Crystal & Symmetry & Case & Method & Remark & Result \\
\hline
PtSn4 & Ccce & (110) slab, 5.6 Å film & PBE & doubtful: it includes the strain energy of another functional's geometry & E_surf 0.52 J m⁻² \\
TiRuNiAl & P4mm & (110) slab, 8.6 Å film & PBE & - & N(E) within ~0.2 eV of EF 0.484 states/eV per atom \\
AgCuAs2Te2 & Pmn2_1 & (100) slab, 4.4 Å film & PBE & - & electron affinity χ 4.72 eV \\
GeBi2Te4 & R3m & sheet, 2 layers & r2SCAN & doubtful & ionization energy 5.41 eV \\